Calculated properties

The reaction O-Ge(OEt)3* + NH3 → O-Ge(NH2)(OEt)2* + EtOH (co-reactant's ligand exchange; following O-H* + Ge(OEt)4 → O-Ge(OEt)3* + EtOH; the grafted Ge is bonded to one O of the surface) on (101) surface of α-cristobalite SiO₂ with 4.9 Q³ silanols per nm² (cell area 1.63 nm²) was studied in transition-state theory on rev-vdW-DF2//r2SCAN+rVV10 (remark: r2SCAN+rVV10 missed its lab check on barriers; a higher saddle may lie on the way; the products lie above the transition state), where its base-10 logarithm of the forward reaction rate constant (s⁻¹) from the adsorbed complex at 300 °C equals 5.1 and its base-10 logarithm of the forward reaction rate constant (s⁻¹) from the adsorbed complex at 400 °C equals 6.0.
Within transition-state theory on r2SCAN+rVV10, the reaction C3H7* → H* + C3H6(g) (β-hydride elimination; the group's β H atom goes to the Ge atom that bore the alkyl) at the two atoms of one dimer (Ge-C3H7 and Ge-H) on otherwise H-covered Ge(001)-2×1 (2.56 nm² cell) (remark: not checked against measurements) is found to have a log10[k(300 °C)/s⁻¹] of -13.2, a log10[k(400 °C)/s⁻¹] of -9.2 and a log10[k(500 °C)/s⁻¹] of -6.2.
Within transition-state theory on ωB97M-V//r2SCAN+rVV10 with a CCSD(T) cluster correction, the etch step (*N)2(*NH)Si(NH2) + HBr(g) → (*N)2(*NH)SiBr + NH3(g) (HBr replacing NH2) on β-Si₃N₄(0001) passivated by 6.0 NH₂ and 6.0 NH per nm² (1.50 nm² supercell) (remark: r2SCAN+rVV10 missed its lab check on barriers; a higher saddle may lie on the way; the saddle covers only a later part of the step) is found to have a log10 of the surface reaction rate constant in s⁻¹ at 25 °C, from the adsorbed state of -20.2, a log10 of the surface reaction rate constant in s⁻¹ at 250 °C, from the adsorbed state of -5.9 and a log10 of the surface reaction rate constant in s⁻¹ at 600 °C, from the adsorbed state of 1.8.
The reaction H* + H* → H2(g) (recombinative desorption) at two neighbouring rebonded atoms at a step's foot (Si-H and Ge-H) on otherwise Cl-passivated Si(001)-2×1 surface with rebonded SB steps (4.73 nm² supercell) was studied in transition-state theory on rev-vdW-DF2//r2SCAN+rVV10 (remark: r2SCAN+rVV10 missed its lab check on barriers), where its log10[k(400 °C)/s⁻¹] equals 1.8, its log10[k(600 °C)/s⁻¹] equals 4.7, its log10[k(800 °C)/s⁻¹] equals 6.6 and its log10[k(1000 °C)/s⁻¹] equals 7.8.
The etch step (*Si)3Si(OH) + HBr(g) → (*Si)3SiBr + H2O(g) (HBr replacing OH) on Si(111), with one OH on each top Si atom (1.15 nm² cell) was studied in transition-state theory on HSE06-D3(BJ)//r2SCAN+rVV10 with a ωB97M-V cluster correction (remark: r2SCAN+rVV10 missed its lab check on barriers; a higher saddle may lie on the way; the saddle covers only a later part of the step), where its log10 k (k in s⁻¹, reaction from the adsorbed state, 25 °C) equals 2.2, its log10 k (k in s⁻¹, reaction from the adsorbed state, 250 °C) equals 6.6 and its log10 k (k in s⁻¹, reaction from the adsorbed state, 600 °C) equals 8.9.